DFT results

crystal  case  functional  remark  dopant scattering potential for electrons (rms matrix element times cell volume, between states 0.60 Å⁻¹ apart and 1.05 eV from the band edge) [eV Å³]
Lu-substituted ZnO (P63mc, Zn-site dopant fraction 6.25%, dopant concentration 2.6×10²¹ cm⁻³)  non-SOC calculation, ordered array of neutral impurities, host at its undoped r2SCAN lattice constants  HSE06 on r2SCAN geometries  not checked against measurements  33